DFT results

At the r²SCAN+rVV10 level, hydroxylated monoclinic HfO2(001), with 7.6 bridging OH per nm², after adsorbing 7.6 HCl per nm² (1.05 nm² cell) shows a mean Bader charge (added Cl bonded to 1 Hf) of -0.70 e and a mean Cl-Hf bond length (added Cl bonded to 1 Hf) of 2.573 Å.
According to r²SCAN+rVV10, formerly bare AlN(10-10) after exchanging 1.1 N per nm² for Cl at 3 Cl per N (A = 0.93 nm² per surface cell) has a mean Bader charge (added Cl bonded to 1 Al) of -0.84 e and a mean Cl-Al bond length (added Cl bonded to 1 Al) of 2.125 Å.
According to r²SCAN+rVV10, initially bare RuO2(110), after replacing 7.7 O per nm² by 2 Cl each (1.18 nm² cell) (remark: a rebuilt layer, which a real surface needn't reach; its electronic state is in doubt) has a mean Bader charge (added Cl bonded to 2 Ru) of -0.39 e and a mean Cl-Ru bond length (added Cl bonded to 2 Ru) of 2.354 Å.
At the r²SCAN+rVV10 level, initially clean cubic TaN(100) after adsorption of 5.2 Cl atoms per nm² (A = 0.77 nm² per surface cell) (remark: r2SCAN+rVV10's magnetism here may be an artefact; the starting surface has a lower form) shows a mean Bader charge (added Cl bonded to 1 Ta) of -0.60 e and a mean Cl-Ta bond length (added Cl bonded to 1 Ta) of 2.349 Å.
According to r²SCAN+rVV10, hydroxylated rutile SnO2(110), with 4.7 terminal OH and 4.7 bridging OH per nm², after adsorbing 3.1 HCl per nm² (A = 1.29 nm² per surface cell) (remark: sensitive to the slab's thickness) has a mean Bader charge (added H bonded to 1 O) of 0.63 e and a mean H-O bond length (added H bonded to 1 O) of 0.982 Å.
According to r²SCAN+rVV10, amorphous InGaZnO₄ with 0.9 HCl nm⁻² adsorbed on the clean surface (A = 1.16 nm² per surface cell) (remark: one patch of a glass that a learned potential made) has a mean Bader charge (added Cl bonded to 2 Zn) of -0.63 e and a mean Cl-Zn bond length (added Cl bonded to 2 Zn) of 2.349 Å.
At the r²SCAN+rVV10 level, initially unpassivated iridium (111) surface with sulfur adsorbed to an areal density of 1.3 atoms/nm² (A = 0.76 nm² per surface cell) shows a mean Bader charge (added S bonded to 3 Ir, in an fcc hollow) of -0.25 e and a mean S-Ir bond length (added S bonded to 3 Ir, in an fcc hollow) of 2.294 Å.
According to r²SCAN+rVV10, α-cristobalite SiO₂(101) (4.9 single silanols nm⁻²) following replacement of 4.9 OH nm⁻² by F (A = 1.63 nm² per surface cell) has a mean Bader charge (added F bonded to 1 Si) of -0.86 e and a mean F-Si bond length (added F bonded to 1 Si) of 1.569 Å.
At the r²SCAN+rVV10 level, single-layer MoS₂ after substitution of 1.4 S/nm² by Cl (A = 1.40 nm² per surface cell) shows a mean Bader charge (added Cl bonded to 3 Mo) of -0.55 e and a mean Cl-Mo bond length (added Cl bonded to 3 Mo) of 2.568 Å.
According to r²SCAN+rVV10, the clean (110) surface of InP following HBr adsorption to a coverage of 6.1 molecules/nm² (A = 1.47 nm² per surface cell) (remark: a rebuilt layer, which a real surface needn't reach) has a mean Bader charge (added Br bonded to 1 In) of -0.53 e and a mean Br-In bond length (added Br bonded to 1 In) of 2.501 Å.
According to r²SCAN+rVV10, Si(111), with one H on each top Si atom, after adsorbing 5.2 HF per nm² (1.15 nm² cell) (remark: a rebuilt layer, which a real surface needn't reach) has a mean Bader charge (added F bonded to 1 Si) of -0.87 e and a mean F-Si bond length (added F bonded to 1 Si) of 1.591 Å.
According to r²SCAN+rVV10, wurtzite ZnO(10-10) with 11.9 H/nm² adsorbed on the bare surface (A = 1.34 nm² per surface cell) has a mean Bader charge (added H bonded to 1 Zn) of -0.39 e and a mean H-Zn bond length (added H bonded to 1 Zn) of 1.549 Å.